Computed values

Q: What does a collision-limit estimate on ωB97M(2)//PBE0-D3(BJ) give for the gas-phase reaction Al(NMe2) → Al + NMe2 (remark: not checked against measurements)?
A: The upper-limit estimate of log10(k_∞ / s⁻¹) at T = 200 °C is -24.2, the upper-limit estimate of log10(k_∞ / s⁻¹) at T = 300 °C is -17.0 and the upper-limit estimate of log10(k_∞ / s⁻¹) at T = 400 °C is -11.9.